Simulation summary

Compound	Space group	Case	Functional	Remark	Result
a-Ta3N5	-	reaction Ta-N + NH3 → Ta-NH2 + H-N of one molecule with one Ta-N bond, at one 2.2 Å bond selected for low transition-state and product energies, attacked Ta coordinated by 6 N, leaving N by 3 Ta, Ta–N–Ta angles of 94° and 172° to the breaking bond	PBE0-D3(BJ) on r²SCAN+rVV10 geometries	barely checked against measurements; a learned potential made the glass; other bonds change too; probably about 0.2 eV too low, to judge by coupled cluster on molecules; the search is unsure in glasses with a metal; the attacked bond doesn't fully break	energy of the activated complex relative to the free gas and the bare glass 0.29 eV
hexagonal MoC (molybdenum carbide)	P-6m2	Pt diffusion by exchange with a vacancy, on the C sublattice, in a pair with one C vacancy	optB86b-vdW on r²SCAN geometries	the same calculation in r2SCAN missed its lab check; an upper bound	activation energy of diffusion at a fixed vacancy concentration 2.12 eV
cubic ordered AlSb0.75As0.25	P-43m	Cu incorporated on the Al sublattice (Cu_Al), ordered alloy	r²SCAN+rVV10 with HSE06 band edges	this method missed its lab check	q_max (stable charge states) 0.00 e; lowest stable net charge -2 e
reaction Rh(Cp)* → Rh(cyclo[CCHCHCHCH])* + H* on Al/Rh-terminated RhAl(110) precovered with 2.0 Al(CH3) per nm²	-	simulation cell of 1.01 nm² in the surface plane	r²SCAN+rVV10//rev-vdW-DF2	the same calculation in rev-vdW-DF2 missed its lab check on clean surfaces' barriers	activation energy (E_a) relative to the adsorbed reactant state 1.13 eV; transition-state energy relative to that on the clean surface, both referenced to the gas phase -1.29 eV
gaseous InCl2(hmds)	-	name: (bis(trimethylsilyl)amido)dichloroindium	ωB97M-V without VV10//ωB97X-D3(BJ)	-	μ 3.39 D
rutile GeO2	P42/mnm	Hf on Ge's site next to a vacancy of Ge, in the lowest form on its migration path	GGA-PBEsol	a rival form or path lies close; not checked against measurements	relaxation volume (charge state -4, electron reservoir at the VBM) 20.8 Å³; Ω_rel for q = -4 with E_F at the conduction-band minimum -12.2 Å³
initially bare m-WO3(001) at an oxygen replacement density of 3.7 nm⁻², with 2 Cl taking the place of each O	-	removal of one surface atom as WO2Cl2(g), lateral cell area of 1.08 nm²	rev-vdW-DF2//r²SCAN+rVV10	not checked against measurements; an upper bound	lowest removal energy found among the sites, with any ligands supplied by the surface 3.37 eV
clean TiN(100) surface	-	surface Ti atom (bonded to 5 N, and to F of the adsorbate; 0.1 Å below the adsorbate-free surface's top heavy atom; one of 2 alike) beside intact adsorbed CF2, 0.86 nm⁻² coverage	PBEsol ΔSCF on r²SCAN+rVV10 geometries	its lab check passed, but had no case like this	Ti 2p3/2 BE shift from the substrate signal 0.03 eV
Ga-doped wurtzite Zn0.67Mg0.33O with Ga on 4.17% of cation sites and charge-compensating vacancies on 2.08% of cation sites	-	stress-free, Zn29Mg16Ga2O48 SQS supercell, one configuration	r²SCAN	not checked against measurements	kt2 (electromechanical coupling) 13.0 %
a-InGaZnO4 with OH coverage of 6.9 nm⁻²	-	surface O atom (bonded to Zn and Ga, and to Ta of the adsorbate; 0.6 Å below the adsorbate-free surface's top heavy atom) beside the adsorbed product of the step O-Ta(NMe2)4* + H2O → O-Ta(NMe2)3(OH)* + HNMe2 (earlier: Ta(NMe2)5 binds at O-H and loses NMe2 as HNMe2), 0.86 nm⁻² coverage	r²SCAN on r²SCAN+rVV10 geometries	one small patch, and a learned potential made the glass; the surface is metastable, as it has a lower form; the product may have lower forms	ground-state Bader charge of O -1.26 e; Q_Bader of O (final state, incl. core-hole charge) -0.79 e
fluorosilicate glass (SiOF) with 7 atomic percent fluorine (model composition Si36F8O68)	-	reaction Si-O + H2S → Si-SH + H-O of one molecule with one Si-O bond, scission of a representative 1.61 Å bond, with 4 O around the attacked silicon and 2 Si subtending 168° at the leaving oxygen	r²SCAN+rVV10	this method missed its lab check on reaction energies; the glass is a bond-switching model	ΔG of reaction at 25 °C, 1 bar per gas 1.62 eV; ΔG of reaction at 400 °C, 1 bar per gas 2.23 eV; ΔG of reaction at 900 °C, 1 bar per gas 2.98 eV
elementary step cyclo[CH(O)CH2CH2CHCHCH2CH2CH]* → 1,5-COD* + O* over Ir(100)	-	cod: 1,5-cyclooctadiene	RPBE//rev-vdW-DF2	not checked against measurements	reaction energy E_rxn, non-interacting separate adsorbates -0.72 eV
reaction ScCp3(g) + SiH3N(CH3)2(g) → ScSi(s) + 3 CpH(g) + CH3NCH2(g) + 1/2 H2(g)	-	-	r²SCAN+rVV10//rev-vdW-DF2	this method missed its lab check, putting depositions too far uphill	reaction energy (electronic) 3.31 eV; reaction Gibbs energy at 200 °C with all gaseous species at partial pressures of 1 bar 1.39 eV; reaction Gibbs energy at 300 °C with all gaseous species at partial pressures of 1 bar 1.01 eV; reaction Gibbs energy at 400 °C with all gaseous species at partial pressures of 1 bar 0.64 eV
one Cu adatom on strained Au(111) (ε_xx = ε_yy = +1.5%)	-	-	transition-state theory on PBEsol with r²SCAN+rVV10's prefactor	not checked against measurements	Γ_hop per path in the easiest direction at 25 °C 1.7e+10 s⁻¹; Γ_hop per path in the easiest direction at 100 °C 4.8e+10 s⁻¹
wurtzite AlN	P6_3mc	Ca-vacancy pair (Ca_Al–Va_Al), total spin moment of 1 μB in the +1 charge state and 0 μB in the 0 charge state	r²SCAN	the same atoms are lower as another defect; such values missed their lab check	emission linewidth at 0 K for electron capture by the +1 charge state 0.48 eV
the gas-phase dissociation RhCp(vtms)⁺ → Rh(vtms) + Cp⁺	-	vtms: vinyltrimethylsilane	ωB97M-V//ωB97X-D3(BJ)	not checked against measurements	energy of dissociation at 0 K 5.53 eV
wurtzite GaN	P63mc	As on N's site next to Ca on Ga's site, charge +2, spin 1/2, about C1 symmetry, nucleus: N with 4 Ga at 1.94 to 1.97 Å, 3.28 Å from the atom with the most spin	HSE06	-	¹⁴N HFC principal value A_ii (lowest in magnitude) 6.00 MHz; ¹⁴N HFC principal value A_ii (second largest in magnitude) 6.03 MHz; largest-magnitude principal value of the ¹⁴N hyperfine tensor 16.2 MHz; core-polarization contribution to the ¹⁴N isotropic hyperfine coupling constant -3.36 MHz
O_i near the m-HfO2(001)/a-SiO2 interface	-	amorphous SiO2 layer, 5.5 Å away from interface 1, bonded to 1 oxygen when the charge is +2 and to 2 silicon when it is -2	r²SCAN	one site in one model; a metastable level in HSE06; includes a wider rearrangement of the stack; not converged with the cell's size; its depth differs with its charge; the same calculation in HSE06 missed its lab check	defect level (-1/-2) measured from the valence band edge of monoclinic HfO2 0.11 eV
cubic CdSe (cadmium selenide)	F-43m	(110) slab, 19.5 Å slab model cleaved across an interlayer gap of 2.17 Å, relaxed with (1×1) periodicity, each face ending in Cd and Se, Se atom 2.39 Å deeper than the atom nearest the vacuum	r²SCAN	-	vertical shift from the bulk lattice site (positive towards the vacuum) -0.04 Å; in-plane displacement from the bulk position 0.00 Å; Bader charge -0.80 e; closest Se-Cd contact 2.6 Å
[Cu(NH2OH)2(H2O)]⁺(aq) + NH2OH(aq) ⇌ [Cu(NH2OH)3]⁺(aq) + H2O	-	ligand, in any protonation state: hydroxylamine	r²SCAN-D4/SMD//B3LYP-D4 with no outer waters	the same calculation in ωB97M-V/SMD missed its lab check; the method's mean absolute error on like measurements is 10.1 log units	common logarithm of the equilibrium binding constant at 25 °C 1.1
amorphous Si3N4 with 4.3 NH2 and 4.3 NH per nm²	-	etch step (*N)3Si(NH2) + HCl(g) → (*N)2SiCl(NH2) + *NH (HCl breaking the Si-N back bond), Si site, starting Si-N bonds (Å): 1.73, 1.73, 1.79, 1.79, cell 1.16 nm²	HSE06-D3(BJ)//r²SCAN+rVV10	r2SCAN+rVV10 missed its lab check on barriers; a higher saddle may lie on the way; its edge-sharing tetrahedra may be unusually reactive; one patch of a glass that a learned potential made; one site of one small amorphous model; the saddle covers only a later part of the step; the saddle covers only part of the step; the surface is metastable, as it has a lower form	reverse reaction barrier 0.04 eV
amorphous In-Ga-Zn oxide (In:Ga:Zn = 1:3:6)	-	O atom (bonded to 3 Ga; 2.90 Å from the defect) at interstitial H (charge +1; as a hydroxyl; nearest metals Ga at 2.4 Å, Ga at 2.5 Å, Zn at 2.6 Å, Zn at 2.7 Å and Ga at 2.9 Å)	LAK on r²SCAN geometries	such values missed their lab check; a learned potential made the glass	nuclear quadrupole coupling constant C_Q of ¹⁷O 4.68 MHz
4H-SiC(0001), with one H on each top Si atom	-	one impact of a neutral 25 eV Ar atom, incident along the normal, aimed at a point 0.1 Å from the highest Si atom, on a line that passes 0.10 Å from H 1.5 Å above the top and 0.10 Å from Si at the top, slab at 0 K, at the moment of the greatest force on the projectile	r²SCAN+rVV10 on r²SCAN geometries	not checked against measurements; one trajectory, not a mean	E_pot relative to the resting slab plus the isolated projectile 7.95 eV
RuH2(PF3)2 adsorbed on the Al/Ru termination of RuAl(110)	-	-	rev-vdW-DF2	a bond is so stretched that an adsorbate may be little more than its pieces; a ligand is bound by another atom than usual	net QTAIM charge on the adsorbate -0.81 e; work function change upon adsorption at one adsorbate per 1.01 nm² 0.43 eV; highest harmonic wavenumber of the adsorbate 1566 cm⁻¹
hydroxylated α-Al2O3(1-102), with 4.1 terminal OH and 4.1 bridging OH per nm²	-	C atom (bonded to 3 H and C) of intact adsorbed EtSH, coverage 0.82 per nm²	r²SCAN ΔSCF on r²SCAN+rVV10 geometries	not checked against measurements; at best metastable, as a reacted form is lower	C 1s core-electron binding energy shift (ΔCEBE) from C bonded to 3 H and C in an isolated EtSH molecule -0.75 eV; initial-state part of the C 1s shift (relative to C bonded to 3 H and C in gaseous EtSH) 0.21 eV; final-state (screening) part of the C 1s shift (relative to C bonded to 3 H and C in gaseous EtSH) -0.96 eV
HfZrO4	Pc	Co on Hf's site, polar orthorhombic phase, Hf and Zr in alternate (001) planes, charge 0, spin 5/2, about C1 symmetry, nucleus: O with 1 Co at 2.09 Å, 1 Hf at 2.10 Å and 2 Zr at 2.12 to 2.23 Å, 2.09 Å from the atom with the most spin	PBEsol on HSE06 geometries	a lower, rearranged state exists	¹⁷O isotropic hyperfine coupling constant -8.88 MHz; axial component of the ¹⁷O hyperfine tensor, (A∥ − A_iso)/2 -3.94 MHz; oxygen-17 quadrupole coupling constant (QCC) -1.19 MHz; ∫(ρ↑ − ρ↓) dV over the atom's Voronoi cell 0.126 electrons
isolated Fe adatom at a close-packed step edge of Cu(100)	-	-	r²SCAN+rVV10	this method missed its lab check on barriers	E_d on the upper terrace (hop mechanism) 0.548 eV; E_d for hopping along the lower side of the step edge 0.316 eV; downhill hopping barrier across the step, from the upper edge 0.949 eV; saddle-point energy for hopping down the step relative to the terrace-diffusion saddle point 0.508 eV; step-descent barrier by exchange, from the upper step edge 0.522 eV; E_ES (exchange), descent saddle relative to terrace saddle 0.081 eV
orthorhombic TiSi2 (titanium silicide)	Fddd	Cr in an interstitial position (Cr_i)	PBEsol on r²SCAN geometries	not checked against measurements	Cr defect formation energy (reference: elemental bulk Cr) 2.82 eV
amorphous oxide with a metal composition of In:Ga:Zn = 3:2:1	-	H atom (of a hydroxyl; nearest O at 1.027 and 1.48 Å; its O has Ga at 1.86 Å (which has 4 O), In at 2.21 Å (6 O)) at interstitial H (charge -1; as a hydroxyl; nearest metals Ga at 2.3 Å, Zn at 2.6 Å, In at 2.7 Å, Ga at 2.7 Å and Ga at 3.0 Å)	LAK on r²SCAN geometries	such values missed their lab check, which had only other elements; a learned potential made the glass; it may ionize in a larger cell; metals trap two of the electrons, and in HSE06 such forms are almost never as stable as charge +1	C_Q(²H) 0.134 MHz; η (EFG) 0.11
hexagonal ZrB2 (zirconium boride)	P6/mmm	Ti diffusion by exchange with a vacancy, Zr sublattice, paired with V_Zr, rich limits at the elemental references or the onset of spontaneous vacancy formation, other compounds not considered	RPBE on r²SCAN geometries	the same calculation in r2SCAN missed its lab check; may not be converged with the cell's size; diffusion in real samples may be far faster	activation energy for diffusion including vacancy formation in the zirconium-rich limit 10.62 eV; activation energy for diffusion including vacancy formation in the boron-rich limit 7.63 eV
periclase (MgO)	-	Rh incorporated on the Mg sublattice (Rh_Mg), lowest-energy structure taken separately for each charge	DD-r²SCAN	the supercell may bias an open shell's anisotropy; not checked against measurements	minimum dE_f/dε over defect orientations for biaxial tensile strain in the (001) plane, charge state 0 -106 meV/%; maximum dE_f/dε over defect orientations for biaxial tensile strain in the (001) plane, charge state 0 23 meV/%; dE_f/dε for uniaxial stress ∥ [110] (ε > 0 in tension, q = 0, min. over orientations) -50 meV/%; maximum ∂E_form/∂ε over orientations, uniaxial tension along [110] with lateral relaxation, charge state 0 11 meV/%
surface reaction Al(CH3)2Cl* + ZrF4* → Al(CH3)2ClF* + ZrF3* on an Al-terminated (110) slab of D0_23 ZrAl3	-	-	optB88-vdW//rev-vdW-DF2	this method puts whole depositions too far uphill	reaction energy E_rxn, non-interacting separate adsorbates 0.48 eV